ordered W0.875Mo0.125 (space group P-4m2), Mn_W defect (site 3 of 3), 3.57% Mn by PBEsol → a-axis length 5.017 Å, unit cell dimension c 4.997 Å, average of the 12 shortest interatomic distances from the doping site 2.764 Å, change in cell volume per atom -1.077 %
Sn3ZrS8 (space group Cm) by r2SCAN+D3(BJ) → a-axis length 6.339 Å, lattice constant b 3.667 Å, unit cell dimension c 23.73 Å, ρ_calc 4.237 g cm⁻³, average nearest-neighbour interatomic distance 2.565 Å, average bond length from Zr to its 6 closest atoms 2.561 Å
SnGe3 (space group R3m) by r²SCAN → a-axis length 4.179 Å, unit cell dimension c 20.50 Å
K2YScTe4 (space group P2/m) by r²SCAN → a-axis length 7.626 Å, lattice constant b 4.401 Å, unit cell dimension c 8.537 Å
Cd2Zn2SSe3 (space group Amm2) by r²SCAN → a-axis length 4.086 Å, lattice constant b 8.228 Å, unit cell dimension c 11.79 Å
L12 Rh3V, Fe_V defect, 12.5% Fe by r²SCAN → a-axis length 3.775 Å, average of the 12 shortest interatomic distances from the doping site 2.688 Å, change in cell volume per atom 0.083 %
Zn3Ta (space group P4/mmm), Cu_Zn defect (next to 4 Ta and 8 Zn), 1 in 24 by r²SCAN → a-axis length 2.854 Å, unit cell dimension c 7.206 Å, average of the 12 shortest interatomic distances from the doping site 2.731 Å, change in cell volume per atom -0.567 %
NiPdMg2 (space group P4/mmm), Co_Ni defect, 12.5% Co by PBEsol → a-axis length 4.188 Å, unit cell dimension c 3.330 Å, average of the 12 shortest interatomic distances from the doping site 2.765 Å, change in cell volume per atom -0.116 %
CuAu4 (space group I4/mmm), In_Au defect (next to 8 Au and 4 Cu), 1 in 20 by r²SCAN → a-axis length 2.896 Å, unit cell dimension c 19.66 Å, average of the 12 shortest interatomic distances from the doping site 2.858 Å, change in cell volume per atom 0.909 %
ordered WS0.75Se1.25 (space group Pm), Ta_W defect (site 3 of 4), 12.5% Ta by r2SCAN+D3(BJ) → a-axis length 5.671 Å, lattice constant b 3.275 Å, unit cell dimension c 12.70 Å, average of the 6 shortest interatomic distances from the doping site 2.499 Å, change in cell volume per atom 0.540 %
Zn2MgO3 (space group P-3m1) by r²SCAN → a-axis length 3.008 Å, unit cell dimension c 7.350 Å
SnInScF6 (space group P3) by rVV10 → a-axis length 6.036 Å, unit cell dimension c 4.864 Å, ρ_calc 4.246 g cm⁻³, average nearest-neighbour interatomic distance 2.125 Å, mean interlayer distance 4.864 Å